According to r2SCAN meta-GGA, a fluorine–sulfur defect pair ($\mathrm{F_{O}}$–$\mathrm{S_{O}}$) in α-quartz SiO$_2$ (total magnetic moment 1 μB for q = 0 and 0 μB for q = -1, metastable configuration at q = 0) (remark: it has rearranged away from the named sites; one charge is never the lowest (negative U); one vibration describes it poorly; such values missed their lab check) has a Huang–Rhys factor in charge state 0, starting from the geometry of charge state -1 of 75, a ħω_eff, charge state q = 0, along the 0/-1 configuration coordinate of 20 meV, a Huang–Rhys factor in charge state -1, starting from the geometry of charge state 0 of 96, a ħω_eff, charge state q = -1, along the 0/-1 configuration coordinate of 31 meV and an emission FWHM at 0 K for hole capture in charge state -1 of 0.51 eV.

At the r2SCAN meta-GGA level, an O atom (bonded to 1 In and 2 Ga at 1.83 to 2.21 Å) in a-InGaZnO (In:Ga:Zn = 1:4:1) (quenched structure 4, no defects) (remark: such values missed their lab check; a learned potential made the glass) shows a ¹⁷O quadrupolar coupling constant C_Q of 5.46 MHz and an electric field gradient asymmetry parameter of 0.40.